Simulation summary

At the PBEsol level, Mg at the Σ5 (001) twist GB in fcc Ir (Γ = 1/0.74 atoms/nm²) (remark: the same calculation in r2SCAN missed its lab check) shows a minimum segregation energy over all sites, relative to a substitutional site in bulk Ir (negative if bound) of -0.55 eV.

According to r2SCAN, magnesium at the coherent interface between Ir(111) and Ru(0001) (1 solute per 0.77 nm², 1:1 surface unit cell match, twist angle 0°, Ru strain 0.5% and 0.5%) (remark: not checked against measurements; an idealized interface, with no sites tried inside the Ru) has a minimum segregation energy over all sites, relative to a substitutional site in bulk Ir (negative if bound) of 0.04 eV.

At the r2SCAN level, S at the Ir(111)/N-terminated wurtzite AlN(000$\bar{1}$) coincidence interface (solute occupying the most open Ir site, one per 0.77 nm², surface cells matched 4:3, rotated by 30°, AlN strained 1% and 1%) (remark: not checked against measurements; an idealized interface, with no sites tried inside the AlN) shows a solute binding energy relative to a substitutional site in bulk Ir, negative if bound of -1.98 eV.